cubic strontium fluoride (111)/trigonal BaMg2Bi2(0001) interface by r²SCAN+rVV10 with HSE06 band edges → barrier height for holes going from the film to the substrate -6.75 eV, barrier height for electrons going from the substrate to the film 1.75 eV
tetragonal Ag2BaGeS4(100)/orthorhombic Ag2BaSnS4(010) interface by r²SCAN+rVV10 → ideal work of separation (W_sep) 0.938 J/m², shortest film–substrate distance 2.74 Å, interfacial dipole -0.0810 eV
t-HfO2(001)/tetragonal barium titanate (100) interface by r²SCAN+rVV10 → ideal work of separation (W_sep) 1.60 J/m², shortest film–substrate distance 1.92 Å, interfacial dipole 0.717 eV
1L-ZrSeS/1L-molybdenum diselenide by HSE06 with r²SCAN's spin-orbit shift → calculated band gap E_g of the bottom layer 1.79 eV, calculated band gap E_g of the top layer 1.38 eV
cubic ScPd3(100)/orthorhombic barium indate (100) by r²SCAN+rVV10 with HSE06 band edges (remark: this method failed a lab check: a barrier's change between two metals on one substrate) → electron injection barrier 0.494 eV, hole injection barrier 1.69 eV
cubic lithium chloride (100)/tetragonal silver indium selenide (110) interface by r²SCAN+rVV10 with HSE06 band edges → barrier height for holes going from the film to the substrate -2.41 eV, barrier height for electrons going from the substrate to the film 4.60 eV
lanthanum–boron phosphide (001) interface by DFT (r2SCAN) → specific interface energy γ_i -1.56 J/m²
Fm-3m HfN(100) on Fm-3m NaF(100) by r²SCAN+rVV10 with HSE06 band edges (remark: this method failed a lab check: a barrier's change between two metals on one substrate) → electron injection barrier 0.0912 eV, hole injection barrier 8.74 eV
cubic strontium fluoride (111)/tetragonal barium trisulfide (100) interface, fit 2 by r²SCAN+rVV10 → ideal work of separation (W_sep) 0.480 J/m², shortest film–substrate distance 2.65 Å, interfacial dipole -0.936 eV
gold(111)/1L-PbI2 junction by r²SCAN+rVV10 → work of separation without relaxation 0.395 J/m², interface distance d 3.08 Å, WF of the contact 5.19 eV, VL shift on addition of the two-dimensional layer -0.789 eV
gallium selenide (0001) (P6_3/mmc)/monoclinic ScAl3N4(010) [wurtzite (11-20)] interface by r²SCAN+rVV10 → ideal work of separation (W_sep) 0.340 J/m², shortest film–substrate distance 2.99 Å, interfacial dipole 0.0351 eV
cubic cadmium telluride (111)A/tetragonal tellurium dioxide (100) interface, fit 3 by r²SCAN+rVV10 → ideal work of separation (W_sep) 0.515 J/m², shortest film–substrate distance 2.26 Å, interfacial dipole 0.225 eV
body-centered cubic potassium(110)/orthorhombic molybdenum diphosphide (111) interface by r²SCAN+rVV10 → ideal work of separation (W_sep) 1.12 J/m², shortest film–substrate distance 3.05 Å, contact potential difference V_CPD -2.47 eV
cubic nickel monoaluminide (110)/orthorhombic calcium bromide (110) interface by r²SCAN+rVV10 (remark: this method failed a lab check: work of separation) → ideal work of separation (W_sep) 0.246 J/m²
I4/mcm CuAl2(101) on Fd-3m Si(100) by r²SCAN+rVV10 → shortest film–substrate distance 2.27 Å, interfacial dipole -0.0866 eV
Ti5SnN2 in Cmmm, no. 65 by DFT (r2SCAN) → largest site-resolved magnetic moment 0.47 Bohr magnetons, saturation magnetisation μ_0M_s 0.00 T, spin polarization ratio at the Fermi energy (absolute value) 0.00 %, energy change from FM to the most stable non-FM ordering -28.3 meV per magnetic atom
amorphous Al2Ba2O5 in contact with gallium nitride by r²SCAN with hybrid band edges (remark: a learned potential made the glass) → barrier height for holes going from the semiconductor to the insulator 0.697 eV
cubic zinc telluride (110)/hexagonal Ba4Ta2O9(0001) interface, fit 2 by r²SCAN+rVV10 with HSE06 band edges → barrier height for holes going from the film to the substrate 1.54 eV, barrier height for electrons going from the substrate to the film -2.02 eV
rutile-type iridium oxide (110)/cubic barium fluoride (111) interface, fit 2 by r²SCAN+rVV10 (remark: this method failed a lab check: work of separation) → ideal work of separation (W_sep) 1.37 J/m²
orthorhombic lanthanum lutetium oxide (100)/cubic zinc gallate (110) interface by r²SCAN+rVV10 → ideal work of separation (W_sep) 2.58 J/m², shortest film–substrate distance 1.86 Å, interfacial dipole -1.88 eV
cubic strontium chloride (110)/CaFe2O4-type strontium yttrium oxide (001) interface by r²SCAN+rVV10 with HSE06 band edges → barrier height for holes going from the film to the substrate -0.769 eV, barrier height for electrons going from the substrate to the film 0.577 eV
Hf3Si2–indium arsenide (110) interface by r²SCAN with HSE06 band edges (remark: this method failed a lab check: a barrier's change between two contacts on one III–V crystal; this method failed a lab check: a barrier's change between two nitrides or other such compounds on Si or Ge) → electron injection barrier -0.461 eV, hole injection barrier 0.710 eV
Tl3Ga5O12 in Pc, no. 7 by hybrid DFT (HSE06) → calculated smallest direct gap 2.06 eV, calculated band-gap energy (incl. SOC) 2.02 eV
cubic barium oxide (100)/tetragonal copper aluminum diselenide (101) interface by r²SCAN+rVV10 with HSE06 band edges → barrier height for holes going from the film to the substrate 0.447 eV, barrier height for electrons going from the substrate to the film 1.36 eV